When an unsupported 1.14-nm-thick nanosheet with (110) faces, made of WSi2 (I4/mmm, no. 139) (5 atomic layers thick, top surface covered by an ordered nitrogen overlayer at 5.6 atoms nm⁻²) is calculated with r2SCAN, the height of N above the film's highest atom is 1.04 Å, the shortest distance from adsorbed N to Si is 1.84 Å and the shortest distance from adsorbed N to W is 1.99 Å.